Computed values

Within a collision-limit estimate on CCSD(T)//PBE0-D3(BJ), the gas-phase reaction GaF3(C2H4) → GaF3 + C2H4 (remark: not checked against measurements) is found to have an upper limit of log10 k∞ (k∞ in s⁻¹) at 200 °C of 9.2, an upper limit of log10 k∞ (k∞ in s⁻¹) at 300 °C of 10.5 and an upper limit of log10 k∞ (k∞ in s⁻¹) at 400 °C of 11.3. the gas-phase reaction GaCl2(acac) → GaCl(acac) + Cl (acac: acetylacetonato) was studied in a collision-limit estimate on CCSD(T)//PBE0-D3(BJ) (remark: not checked against measurements), where its upper limit of log10 k∞ (k∞ in s⁻¹) at 200 °C equals -31.1, its upper limit of log10 k∞ (k∞ in s⁻¹) at 300 °C equals -22.6 and its upper limit of log10 k∞ (k∞ in s⁻¹) at 400 °C equals -16.7. the gas-phase reaction Pt(CO)3(NH3) → Pt(CO)2(NH3) + CO was studied in a collision-limit estimate on PBE0-D3(BJ) (remark: not checked against measurements), where its upper limit of log10 k∞ (k∞ in s⁻¹) at 200 °C equals 9.9, its upper limit of log10 k∞ (k∞ in s⁻¹) at 300 °C equals 11.3 and its upper limit of log10 k∞ (k∞ in s⁻¹) at 400 °C equals 12.3. Within a collision-limit estimate on CCSD(T)//PBE0-D3(BJ), the gas-phase reaction Zr(SiMe3)(NMe2)3 → Zr(NMe2)3 + SiMe3 (remark: not checked against measurements) is found to have an upper limit of log10 k∞ (k∞ in s⁻¹) at 200 °C of -10.0, an upper limit of log10 k∞ (k∞ in s⁻¹) at 300 °C of -4.8 and an upper limit of log10 k∞ (k∞ in s⁻¹) at 400 °C of -1.2.